When the Cs<sub>2</sub>O(11-20) surface in R-3m (12.8 Å thin film) is calculated with DFT-PBE, the avg. NN distance r<sub>NN</sub> is 2.715 Å, the film thickness measured between the outermost atomic centers is 10.99 Å and the shortest interatomic contact is 2.589 Å.

When a freestanding sheet of ordered GeS<sub>0.5</sub>Se<sub>0.5</sub> in P2<sub>1</sub>/m (thickness of 2 layers) is calculated with rev-vdW-DF2, the avg. NN distance r<sub>NN</sub> is 2.478 Å, the height difference Δz between the highest and lowest atoms is 8.169 Å and the mean interlayer distance is 5.474 Å.

When the (0001) surface of MoRu3 in P63/mmc (10.7 Å film) is calculated with DFT (LDA), the avg. NN distance r<sub>NN</sub> is 2.568 Å, the film thickness measured between the outermost atomic centers is 8.416 Å and the shortest interatomic contact is 2.519 Å.

We ran DFT-PBE on the RhCo(10-10) surface in R-3m (3.8 Å thin film) and found that its avg. NN distance r<sub>NN</sub> is 2.474 Å, its film thickness measured between the outermost atomic centers is 2.806 Å and its shortest interatomic contact is 2.378 Å.